Calculated properties

With r2SCAN+D3, we obtain for Sb₄S₃ (Pnma, orthorhombic) a Debye sound velocity of 1.34 km s⁻¹, a longitudinal sound velocity along the fastest direction of 2.35 km s⁻¹, a minimum sound velocity over all directions of 0.91 km s⁻¹, an acoustic impedance Z (polycrystal) of 9.5 MRayl and a Cahill minimum thermal conductivity κ_min at 300 K of 0.26 W/mK.
Calculations on Ni₅SnAs₂ (Immm, orthorhombic) with the Boltzmann equation for a metal (on r2SCAN's electron-phonon coupling, with PBEsol's spin-orbit correction) yield an electron MFP at 300 K (r²SCAN, incl. SOC correction if any) of 5.2 nm, a phonon-limited electrical resistivity at 300 K (r2SCAN, including any spin-orbit correction) of 29.75 μΩ cm, an electrical resistivity of a square nanowire 8 nm wide at 300 K (r2SCAN, with any SOC correction) of 29.6 μΩ cm, a Drude momentum relaxation time of electrons at 300 K in r2SCAN, with any spin-orbit coupling correction included of 9.9 fs, a ratio of the largest to the smallest principal resistivity of 1.98 and an e-ph-limited resistivity at 300 K, minimised over current direction of 20.23 μΩ cm.
With r2SCAN, with HSE06's ε∞, we obtain for Gd₃InO₆ (R3̄, rhombohedral) a wavenumber of the highest vibrational mode at the Brillouin zone center with TO–LO splitting of 608 1/cm and a Δn(0) of 0.25.
With evGW0, we obtain for Mg₂In₂S₅ (P3̄m1, trigonal) a calculated E_gap of 2.89 eV.
Calculations on Ca₅Si₂N₆ (C2/m, monoclinic) with r2SCAN yield a net magnetic moment μ of 0.00 μB/atom.
With a photodiode's simulation (drift-diffusion from r2SCAN and HSE06, with an input set by hand), we obtain for ilmenite-type MgSnO₃ (wavelength: 213, thickness: 1200, diameter: 40, bias: 3, gap: HSE06, bands: semilocal, electron mobility: 85) (remark: with an input set by hand) a photodiode cut-off frequency of 13.46 GHz, a quantum efficiency at a wavelength of 213 nm of 100 %, a bandwidth-efficiency product of 13.46 GHz and a saturation current density J_sat of 1418.8 A/cm².
Calculations on Pd₂CrSe₄ (C2/m, monoclinic) with r2SCAN yield a formation enthalpy of -0.43 eV per atom.
Calculations on the (100) surface of Er₆Ni₂Sn (Immm, orthorhombic) (NM calculation) with r2SCAN yield a specific surface energy of 1.18 J m-2.
Calculations on AlVO3 (R-3) (start: HSE06) with DFT (HSE06) yield a HSE06 starting-point band gap for G0W0 of 2.48 eV.
Calculations on the (001) surface of Zn₂GeTe₄ (I4̄2m, tetragonal) with r2SCAN+rVV10 yield a specific surface energy of 0.48 J m-2.
Calculations on the (103) surface of BaLaO (P4/nmm, tetragonal) with r2SCAN+rVV10 yield a specific surface energy of 0.55 J m-2.
Calculations on Mg₂GaAsN₄ (Pmn2₁, orthorhombic) (temperature: 300, mass of: Mg, mass: 72.0) with Boltzmann equation in r2SCAN, with Mg's mass set to 72 yield a directionally averaged κL at 300 K from the r2SCAN phonon BTE with one element's mass altered of 52.13 W/mK, a phonon thermal conductivity κph in the highest-κ direction at 300 K, from the Boltzmann equation with r2SCAN and a modified mass for one element of 57.84 W/mK, a lowest directional κL at 300 K (r2SCAN, phonon BTE, mass of one element altered) of 42.81 W/mK, a κL,max/κL,min at 300 K (r²SCAN, BTE, mass of one element modified) of 1.35, an isotopically pure average lattice thermal conductivity at 300 K (r2SCAN, BTE, one element's mass changed) of 57.38 W/mK and a mean relative phonon linewidth at 300 K (BTE, r2SCAN, one element's mass changed) of 0.62 %.
Calculations on YZnSn (P6₃/mmc, hexagonal) with r2SCAN+rVV10 yield a net magnetic moment μ of 0.00 μB/atom.
With r2SCAN, we obtain for BaSr3Zr4O12 (Pm) a ρ_calc of 5.62 g/cm^3, a formation energy with respect to competing phases of 9 meV per atom and a cohesive energy per atom of 6.80 eV per atom.
Calculations on Ca₂LaRuO₆ (Pc, monoclinic) with HSE06, on the structure from r2SCAN yield a clamped-ion dielectric permittivity ε(∞) of 4.67.
Calculations on Ca2GeO4 (Pnma) with perturbation theory (r2SCAN) yield an electronic dielectric constant supplied to AMSET of 3.0.